DFT results

Mg$_{8}$Te$_{7}$S (P$\bar{4}$3m) by r²SCAN+rVV10 => enthalpy of formation -1.1 eV per atom